Crystal & Symmetry & Case & Functional & Result \\
\hline
GaAl11 & Amm2 & - & PET-OMat-S (machine-learned potential) & atomic volume 17 Å3/atom \\
HgZnSeTe & P3m1 & on the lattice of CdZnSeTe & SevenNet-l3i5 (machine-learned potential) & lowest ω$_{opt}$(Γ) (< 0 if imaginary) 30.20 1/cm \\